DFT results

crystal & system & method & remark & Franck–Condon level for +2 → +1 above the valence band top of 4H-SiC [eV] & lattice relaxation energy following the vertical +2 → +1 transition [eV] & Franck–Condon level for +1 → +2 above the valence band top of 4H-SiC [eV] & lattice relaxation energy following the vertical +1 → +2 transition [eV] & mass-weighted displacement ΔQ between charge states +2 and +1 [amu^½ Å] \\
\hline
C vacancy near the interface of SiO2 on 4H-SiC(11-20) & site coordinated to 4 Si in the 4H-SiC layer, at a distance of 5.3 Å from interface 2 & HSE06 & one site in one model; this method missed its lab check & 2.12 & 0.57 & 0.87 & 0.67 & 2.2 \\